First-principles data

Compound; Space group; Case; Theory; Remark; CBM effective mass [mₑ]
trigonal CsGeBiI₆; P312, no. 149; -; DFT (r2SCAN); -; 0.65
rhombohedral C₄F₆; R3̄m, no. 166; under an applied pressure of 6 GPa; HSE06+D3; -; 3.13
CaZn7O8; P3m1; -; DFT (r2SCAN); -; 0.22
cubic ordered RbMg₀.₅Cd₀.₅F₃; Fm3̄m, no. 225; biaxially strained by +1% in the (001) plane; HLE16; -; 0.82
HfZrO4; P-4m2; -1.2% biaxial strain in the (001) plane; DFT (PBEsol); -; 0.84
orthorhombic PbSnS₂; Amm2, no. 38; biaxially strained by -1% in the (001) plane; optB88-vdW; -; 0.21
trigonal WMo₂Se₄Te₂; P3m1, no. 156; ε_[112̄0] = +2.4%, uniaxial; rev-vdW-DF2; -; 0.71
monoclinic Sr₂HfSe₄; P2₁/m, no. 11; -; DFT (PBEsol); -; 0.59
C8H26Al2N4; P-1; -; GLLB-SC; -; 1.21
monoclinic C₁₆H₆S₆; C2/c, no. 15; -; EV93; doubtful; 3.72
trigonal SrSnTeO₆; P312, no. 149; -; mTASK; -; 0.60
monoclinic C₈H₆Te₂; P2₁/c, no. 14; under an applied pressure of 1 GPa; rVV10; doubtful; 1.76